First-principles data

Formula & System & Theory & Remark & Result \\
\hline
adsorbate-free Ru (0001) facet & Cl atom (bonded to Si, and to Ru of the surface; one of 3 alike) of intact adsorbed SiHCl3, coverage 0.99 × 10¹⁴ cm⁻² & r²SCAN ΔSCF on r²SCAN+rVV10 geometries & not checked against measurements; at best metastable, as a reacted form is lower & Cl 2p3/2 CLS vs. Si-bonded Cl in gas-phase SiHCl₃ (WF of the adsorbate-free surface added) -0.77 eV; initial-state contribution to the Cl 2p3/2 core-level shift relative to Cl bonded to Si in gas-phase SiHCl₃, with the work function of the adsorbate-free surface added 1.92 eV; final-state relaxation contribution to the Cl 2p3/2 chemical shift from chlorine bonded to silicon in the free SiHCl₃ molecule, vacuum-referenced by adding the adsorbate-free surface's work function -2.69 eV \\
p(2×1)-O/Mo(110) (0.5 ML, threefold hollow) & Cl atom (in Cl2Ti; bonded to Ti) of reacted TiCl4 (split into Cl2Ti (on Mo and O) and 2 × Cl (on Mo)), coverage 0.89 × 10¹⁴ cm⁻² & r²SCAN ΔSCF on r²SCAN+rVV10 geometries & not checked against measurements; other products may be lower & Cl 2p3/2 CLS vs. Ti-bonded Cl in gas-phase TiCl₄ (WF of the adsorbate-free surface added) -2.58 eV; initial-state contribution to the Cl 2p3/2 core-level shift relative to Cl bonded to Ti in gas-phase TiCl₄, with the work function of the adsorbate-free surface added -0.72 eV; final-state relaxation contribution to the Cl 2p3/2 chemical shift from chlorine bonded to titanium in the free TiCl₄ molecule, vacuum-referenced by adding the adsorbate-free surface's work function -1.86 eV \\
low-cristobalite SiO₂ (101) facet terminated by single silanols at 4.9/nm² & Cl atom (in Cl3HHfLaO2; bonded to Hf and La) of the adsorbed product of the step La-O-H* + HfCl4 → La-O-HfCl3* + HCl (earlier: LaCp3 binds at O-H and loses Cp as CpH, then H2O replaces the grafted group's Cp with OH, releasing CpH (twice)), coverage 0.61 × 10¹⁴ cm⁻² & HSE06 ΔSCF on r²SCAN+rVV10 geometries & not checked against measurements; the product may have lower forms & Cl 2p3/2 binding energy shift relative to Cl bonded to Hf in gas-phase HfCl₄ -1.27 eV \\
monoclinic HfO₂(-111) hydroxylated to 2.3 bridged and 2.3 terminal OH groups/nm² & Cl atom (bonded to Zr, and to 2 Hf of the surface) of intact adsorbed ZrCl4, coverage 0.76 × 10¹⁴ cm⁻² & PBEsol ΔSCF on r²SCAN+rVV10 geometries & not checked against measurements; at best metastable, as a reacted form is lower; a bond of the surface opens & Cl 2p3/2 binding energy shift relative to Cl bonded to Zr in gas-phase ZrCl₄ -2.44 eV \\